Simulation summary

crystal & symmetry & case & method & remark & top optical phonon [cm-1] \\
\hline
elpasolite CLYC & Fm-3m & -2.4% [001] uniaxial strain & PBE & without LO-TO splitting & 269 \\